α-gallium nitride, defect pair of a N interstitial and Al on the Ga site, charge 0, spin 1/2, about C1 symmetry, nucleus: Ga with 4 N at 1.91 to 1.96 Å, 4.42 Å from the atom with the most spin by HSE06 -> CQ(⁶⁹Ga) 6.77 MHz, electric field gradient asymmetry parameter 0.35, local spin population from Voronoi analysis 0.002 electrons, s contribution to the site's PAW-sphere spin magnetisation 0.001 electrons, p-orbital spin population in the atom's PAW sphere 0.002 electrons